DFT results

crystal	system	method	remark	Bader charge on Si at the site of attack [e]	q_Bader(leaving O) [e]	AIM charge on the oxygen atom from the reactant molecule [e]	atoms-in-molecules (AIM) net charge of the transferred hydrogen [e]
porous methylated silica glass (SiCOH) containing two CH3 groups per three Si (modeled by Si27C18O45H54)	reaction Si-O + H2O → Si-OH + H-O of one molecule with one Si-O bond, product state for one representative 1.62 Å bond, attacked Si coordinated to 3 O and 1 C, leaving O coordinated to 2 Si at 141° to that bond	r²SCAN+rVV10	the glass is a bond-switching model	3.14	-1.47	-1.44	0.65